RPBE//rev-vdW-DF2 predicts that the reaction SiH3Cl* → SiH3* + Cl* on Ru/Si-terminated CsCl-type RuSi(110) precovered with 14.4 Si per nm² (surface cell area 0.97 nm²) (remark: not checked against measurements; the surface itself rearranges) has a reaction energy with each species adsorbed separately of -0.63 eV. rev-vdW-DF2 predicts that the reaction MoF6* → MoF5* + F* on Si-terminated tetragonal MoSi2(112) precovered with 14.5 F per nm² (1.24 nm² cell) (remark: this method missed its lab check on clean surfaces' barriers; the surface itself rearranges; the layer rearranges into a lower form than its reference; it may split as it lands; the layer has a lower arrangement that the search missed; counts from the reactant's rearranged layer; the top may be too high, as its layer is in a higher form than the reactant's; may include a further rebuilding of the surface; no saddle was found on the path) has a peak energy of the proposed reaction pathway with respect to the adsorbed reactant of 0.21 eV. r2SCAN meta-GGA gives an extra S atom at the dangling bond of a C atom bound to three Si atoms near the interface of SiO2 on the (0001) and (000-1) faces of 4H-SiC (distance from interface 2 0.9 Å, within 4H-SiC, (000-1) C-face in contact with SiO2) (remark: one site in one model; a lower structure may be missing; its depth differs with its charge; the same calculation in HSE06 missed its lab check) a +1/0 CTL referenced to the 4H-SiC VBM of 0.29 eV and a 0/-1 CTL referenced to the 4H-SiC VBM of 1.74 eV. r²SCAN molecular dynamics predicts that one impact of a neutral 5 eV O atom on rearranged form of amorphous SiO2 with F (incident along the normal, aimed at a point 0.1 Å from the highest Si atom, on a line that passes 0.89 Å from F 0.8 Å above the top and 0.10 Å from Si 0.4 Å below the top, slab at 0 K, at the moment of the greatest force on the projectile) (remark: one trajectory, not a mean; a learned potential made the glass) has a F_projectile of 8.5 eV/Å, a projectile–nearest F distance of 1.61 angstrom and a projectile position along the inward surface normal, with the highest host atom as zero of -2.04 angstrom.